First-principles data

compound & space group & system & theory & remark & result \\
\hline
BaCu & No. 194 & Pd$_{\mathrm{Cu}}$ center (site 2 of 2), dopant: Pd, 25% & PBEsol & doubtful: the average over energy may be far from the value at the Fermi level itself, and can even change the other way & density of states within about 0.4 eV of the Fermi energy 0.749 states/eV per atom \\
A15 AlMo$_{3}$ & No. 223 & Mn$_{\mathrm{Al}}$ center, dopant: Mn, 25% & revPBE & - & density of states within about 0.4 eV of the Fermi energy 0.637 states/eV per atom; spin polarization around the Fermi energy 15.73 %; total magnetic moment per cell 3.072 Bohr magnetons; largest local magnetic moment (spin contribution) 2.622 Bohr magnetons \\
PtPdGeSi & Pmc21 & neutral Pt interstitial, 32-atom cell & r2SCAN & - & density of states within about 0.4 eV of the Fermi energy 0.257 states/eV per atom \\
NZr$_{2}$ & No. 136 & Nb$_{\mathrm{Zr}}$ center, dopant: Nb, 6.25% & PBEsol & - & density of states within about 0.4 eV of the Fermi energy 0.495 states/eV per atom \\
CoCuGa$_{3}$ & No. 156 & Zn$_{\mathrm{Co}}$ center, 1 of 6 replaced & LDA & - & density of states within about 0.4 eV of the Fermi energy 0.310 states/eV per atom \\
ScTiH4 & R-3m & - & PBE & - & density of states within about 0.4 eV of the Fermi energy 0.325 states/eV per atom \\
MoN$_{2}$W & No. 25 & - & LDA+SOC & - & density of states within about 0.4 eV of the Fermi energy 0.542 states/eV per atom \\
GeSi$_{5}$W$_{3}$ & No. 8 & - & rSCAN & - & density of states within about 0.4 eV of the Fermi energy 0.115 states/eV per atom \\
Hf2Zr2TiN5 & Immm & - & PBEsol & - & density of states within about 0.4 eV of the Fermi energy 0.343 states/eV per atom \\
YSc2N3 & P-3m1 & neutral Y-on-Sc antisite, 24-atom cell & PBE & - & density of states within about 0.4 eV of the Fermi energy 0.039 states/eV per atom \\
NbS$_{6}$SnV & No. 8 & - & LDA & - & density of states within about 0.4 eV of the Fermi energy 0.507 states/eV per atom; largest local magnetic moment (spin contribution) 0.000 Bohr magnetons; spin polarization around the Fermi energy 5.83 % \\
HfAl & P-6m2 & - & WC & - & density of states within about 0.4 eV of the Fermi energy 0.933 states/eV per atom \\